C11H4O3S2 (space group P21) / r2SCAN+rVV10 / distance to the next valence band: 0.00 eV
hexagonal K$_2$Se$_2$ (space group P$\bar{6}$2m) / r2SCAN+rVV10 / distance to the next valence band: 0.00 eV